Calculations on RhTiAs in F-43m, No. 216 with AM05 yield a mean electron effective mass of 0.60 m_e.
Calculations on InGa5ScN7 in R3m with HSE06 yield a mean electron effective mass of 0.20 m_e.